compound  symmetry  functional  remark  alloy formation enthalpy from the P4/mmm parent compounds Pb4STe3 and Pb4SSe3 [meV atom⁻¹]
Pb4STe2Se  I4/mmm  DFT-r2SCAN  doubtful: the cell and its end members may not have kept one structure  11.3